Computed values

Q: What does revTPSS give for SnCdSb2 (space group Amm2) (remark: doubtful: it includes the strain energy of another functional's geometry)?
A: The total energy with respect to the I-42d-ordered phase is 42.96 meV per atom.

Q: What does PET-MAD-S 1.6 (machine-learned potential) give for lithium aluminum selenide (LiAlSe2) (space group Cm)?
A: The total energy with respect to the I-42d-ordered phase is 133.6 meV per atom.

Task: estimate the r2SCANh result for BeSiSb2 (space group Pmm2) (remark: doubtful: it includes the strain energy of another functional's geometry).
Answer: total energy with respect to the I-42d-ordered phase 2.802 meV per atom

Task: estimate the HSE result for silver aluminum disulfide (AgAlS2) (space group Ama2) (remark: doubtful: it includes the strain energy of another functional's geometry).
Answer: total energy with respect to the I-42d-ordered phase 112.8 meV per atom

Q: What does SevenNet-0 (machine-learned potential) give for SnIn2S (space group Cm)?
A: The total energy with respect to the I-42d-ordered phase is 6.254 meV per atom.

Task: estimate the PET-OMAD-S (machine-learned potential) result for ZnSnAs2 (space group Pmm2).
Answer: total energy with respect to the I-42d-ordered phase 0.357 meV per atom

Q: What does MACE-MPA-0 (machine-learned potential) give for silver gallium diselenide (AgGaSe2) (space group Aem2)?
A: The total energy with respect to the I-42d-ordered phase is 43.45 meV per atom.

Q: What does BEEF-vdW give for ZnAgTe2 (space group Cm) (remark: doubtful: it includes the strain energy of another functional's geometry)?
A: The total energy with respect to the I-42d-ordered phase is -9.451 meV per atom.

Q: What does MS1 give for LiAlO2 (space group Cm) (remark: doubtful: it includes the strain energy of another functional's geometry)?
A: The total energy with respect to the I-42d-ordered phase is 102.7 meV per atom.

Task: estimate the PBE0 result for copper aluminum telluride (CuAlTe2) (space group Pmm2) (remark: doubtful: it includes the strain energy of another functional's geometry).
Answer: total energy with respect to the I-42d-ordered phase 9.994 meV per atom

Task: estimate the GGA-PBEsol result for copper gallium oxide (CuGaO2) (space group C2) (ordered, space group I-4) (remark: doubtful: a label or description may not fit the structure that was computed).
Answer: total energy with respect to the I-42d-ordered phase -6.920 meV per atom

Task: estimate the SevenNet-l3i5 (machine-learned potential) result for Mg2STe (space group Cm).
Answer: total energy with respect to the I-42d-ordered phase 29.86 meV per atom

Q: What does GGA-PBEsol give for AlCo2Ta2As (space group Pmn2_1)?
A: The total energy with respect to the I-42d-ordered phase is 12.30 meV per atom.

Task: estimate the r²SCAN result for ordered AlP0.5Sb0.5 (space group Fdd2) (ordered, space group I-4).
Answer: total energy with respect to the I-42d-ordered phase 0.000 meV per atom

Q: What does GGA-PBEsol give for PdRuHf2P2 (space group Pmm2)?
A: The total energy with respect to the I-42d-ordered phase is 3.690 meV per atom.

Q: What does r²SCAN give for zinc germanium arsenide (ZnGeAs2) (space group Aem2)?
A: The total energy with respect to the I-42d-ordered phase is 27.99 meV per atom.

Q: What does ωB97X give for Ga2AsSb (space group Amm2) (remark: doubtful: it includes the strain energy of another functional's geometry)?
A: The total energy with respect to the I-42d-ordered phase is 15.08 meV per atom.

Task: estimate the HSE result for AgAlSe2 (space group Cm) (remark: doubtful: it includes the strain energy of another functional's geometry).
Answer: total energy with respect to the I-42d-ordered phase 185.3 meV per atom

Q: What does r²SCAN give for copper aluminium diselenide (CuAlSe2) (space group Pmn2_1)?
A: The total energy with respect to the I-42d-ordered phase is 85.57 meV per atom.